The point defect Os_Al in w-AlN (charge -2, spin 3/2, about C3v symmetry, nucleus: Al with 4 N at 1.87 to 1.90 Å, 5.22 Å from the atom with the most spin, mean of 6 alike) was studied in PBEsol on HSE06 geometries, where its quadrupole coupling constant CQ(²⁷Al) equals 2.32 MHz and its atomic spin population (Voronoi partitioning) equals 0.004 electrons.